{"formula": "Al₃Ga₃PSb₅", "sg": "P3m1", "case": "Zn substitutional on Al (site 2 of 3), 1 of 9 replaced", "xc": "optB88-vdW", "remark": "doubtful: it includes the strain energy of another functional's geometry", "substitutional energy [eV]": 0.80}
{"formula": "CoGa₈Y₂", "sg": "P4/mmm", "xc": "LDA", "DOS within ~0.4 eV of E_F [states/eV per atom]": 0.331}
{"formula": "Al₂GaInN₄", "sg": "P4̄2m", "case": "neutral In monovacancy, 32-atom supercell, elemental reference states", "xc": "r2SCAN+rVV10", "defect formation enthalpy ΔH_f [eV]": 5.92}
{"formula": "LiN₃Na₂O₆ (010) surface", "sg": "Imm2", "case": "5.1 Å thick layer", "xc": "HSE06@PBE", "E_vac − E_CBM [eV]": 1.92}
{"formula": "AsNb₂P", "sg": "Imm2", "case": "Ge substitutional on As, with 11.1% germanium", "xc": "AM05", "DOS within ~0.4 eV of E_F [states/eV per atom]": 0.310}
{"formula": "GeO₄Sn (010) surface", "sg": "Cmmm", "case": "13.1 Å thick layer", "xc": "PBE0@PBE", "ionization potential [eV]": 9.19}
{"formula": "Ti3Ta3Al2C4", "sg": "P3m1", "xc": "r2SCAN", "DOS within ~0.4 eV of E_F [states/eV per atom]": 0.331}
{"formula": "MoNbW (100) surface", "sg": "Fmm2", "case": "4.8 Å thick layer", "xc": "PBEsol", "calculated energy band gap [eV]": 0.00}
{"formula": "β-tritin tetranitride (0001) surface", "case": "6.9 Å thick layer", "xc": "PBEsol", "E_surf [J/m²]": 1.38}
{"formula": "YTaO₄ (yttrium orthotantalate)", "sg": "P2₁", "xc": "PBEsol", "B_0 [GPa]": 168}
{"formula": "BCZr₂", "sg": "R3̄m", "xc": "WC", "remark": "doubtful: it includes the strain energy of another functional's geometry", "ΔH_f [eV/atom]": -0.69}
{"formula": "Al₄GaP₅", "sg": "I4̄", "xc": "r2SCAN", "remark": "doubtful: it includes the strain energy of another functional's geometry", "ΔH_f [eV/atom]": -0.70}
{"formula": "Al₃As₂Ga₂P₃ (112̄0) surface", "sg": "R3m", "case": "5.9 Å thick layer", "xc": "PET-MAD-S 1.6 (machine-learned potential)", "E_surf [J/m²]": 0.91}
{"formula": "YP (yttrium(III) phosphide)", "sg": "Fm3̄m", "case": "(001)-oriented surface, 8.4 Å thick layer", "xc": "r2SCAN", "work function φ [eV]": 3.87}
{"formula": "YMnAl", "sg": "P4/nmm", "xc": "PBEsol", "DOS within ~0.2 eV of E_F [states/eV per atom]": 0.885, "spin polarisation near the Fermi level [%]": -39.43, "largest local magnetic moment (spin contribution) [Bohr magnetons]": 2.330}
{"formula": "Bi₄P₄S₃Te₃", "sg": "P2/m", "xc": "PBEsol", "ΔH_f [eV/atom]": 0.08}
{"formula": "WAlN2", "sg": "P3m1", "case": "(11-20) surface, 7.4 Å film", "xc": "PBEsol", "work function φ [eV]": 3.69}
{"formula": "beta-Ag2Te", "sg": "P21/c", "case": "(010) surface, 6.6 Å film", "xc": "PBEsol", "ionization potential [eV]": 4.85}
{"formula": "Co₂Li₃O₆V", "sg": "C2/m", "case": "neutral Li monovacancy (site 2 of 2), 24-site supercell", "xc": "PBEsol", "total spin magnetic moment of the cell [Bohr magnetons]": 3, "largest local magnetic moment (spin contribution) [Bohr magnetons]": 1.259}
{"formula": "LiZnN (lithium zinc nitride)", "sg": "F4̄3m", "case": "(110)-oriented surface, 7.0 Å thick layer", "xc": "HSE06@PBE", "ionization potential [eV]": 3.80}
{"formula": "Al₃Cu (010) surface", "sg": "C2/m", "case": "5.6 Å thick layer", "xc": "PBE", "remark": "doubtful: the k-mesh, or the interpolation on it, may be too coarse", "DOS within ~0.2 eV of E_F [states/eV per atom]": 0.399}
{"formula": "AlCu₅", "sg": "C2/m", "xc": "EAM (force field)", "Voigt–Reuss–Hill shear modulus [GPa]": 52.10, "VRH Young's modulus [GPa]": 139.5}
{"formula": "Al2GeSiO7", "sg": "Cm", "case": "(010) surface, 3.9 Å film", "xc": "HSE06@PBE", "E_vac − E_CBM [eV]": 4.14}
{"formula": "2H-metallic silver (112̄0) surface", "case": "5.9 Å thick layer", "xc": "rev-vdW-DF2", "work function φ [eV]": 4.52, "measured": "Ag (phase not stated): work function = 4.26 eV (relatively uncertain value, photoemission)"}